Calculated properties

Within B2GP-PLYP-D3(BJ)//ωB97X-D3(BJ), the gas-phase dissociative electron attachment e⁻ + BCl2(dmae) → BCl2 + dmae⁻ (dmae: 2-dimethylaminoethoxo) (remark: not checked against measurements) is found to have a 0 K thermochemical limit for the reaction of 4.59 eV.

Within HISS, V_Mo in 2H-molybdenum disulphide [P63/mmc] (net spin 0 μB at charge 0 and 1 μB at charge -1) (remark: the spin is unsure; may be a broken-symmetry spin state; such barriers missed their lab check, and real ones can be far lower) is found to have a hole capture barrier E_b (classical, CCD, initial charge state q = -1) of 0.04 eV and a Marcus barrier for hole capture in charge state -1 of 0.05 eV.

Within DFT-r2SCAN, an ordered alloy with Ge substituting for 1 of 8 Si atoms in silicon [Fd-3m] (neutral Si7Ge cell of symmetry P-43m, in tension along [111], other stresses relaxed) is found to have a relative change in volume ΔV/V_0 under 15% tensile strain of 11.8 %, a relative change in volume ΔV/V_0 under 17.5% tensile strain of 13.9 %, a relative change in volume ΔV/V_0 under 18.8% tensile strain of 15.0 %, a relative change in volume ΔV/V_0 under 20% tensile strain of 16.0 %, a relative change in volume ΔV/V_0 under 21.2% tensile strain of 17.3 % and a relative change in volume ΔV/V_0 under 22.5% tensile strain of 18.5 %.

Within PBEsol on rescaled r²SCAN geometries, an extra O atom in amorphous Ta50Si20N30 (in one cell, at the highest saddle of the easiest endless path, with nearby atoms Ta 1.96, Ta 1.96, Ta 1.97 Å away, without zero-point energy) (remark: not checked against measurements; for H in metallic glasses such barriers are mostly above the measured ones; a learned potential made the glass) is found to have a permeation activation energy E_P per atom relative to O2 gas in its triplet state of -0.98 eV.